Simulation summary

PBEsol run on TiO2 (P42/mnm), on the lattice of SnO2 finished: directionally averaged hole effective mass (harmonic mean) = 2.548 m_e, polycrystalline shear modulus in the Voigt-Reuss-Hill approximation = 73.78 GPa, VRH-averaged elastic modulus E = 172.9 GPa, c11 = 134.3 GPa, c12 = 21.60 GPa [measured: unstrained TiO2 (P42/mnm): shear modulus = 111.5 GPa (polycrystal, 298 K, density 4250 kg/m3, read from graph); unstrained TiO2 (anatase, I41/amd): hole mass = 0.8 m_e (298 K); unstrained TiO2 (rutile, P42/mnm): Young's modulus = 283 GPa (ceramic), C11 = 269 GPa (298 K), C12 = 177.96 GPa (single crystal, 298 K)]
PET-MAD-S 1.6 (machine-learned potential) run on O4 Ti1 W1 (No. 31) finished: lowest optical phonon frequency at Γ (imaginary shown as negative) = 117.2 cm⁻¹
GW (G0W0 from PBE) run on cubic SrF2 (No. 225), (110) in-plane biaxial strain of +2.4% finished: theoretical Eg^dir = 10.15 eV
SevenNet-l3i5 (machine-learned potential) run on Ni3GaC (Pm-3m) finished: atomic volume = 11 Å³ per atom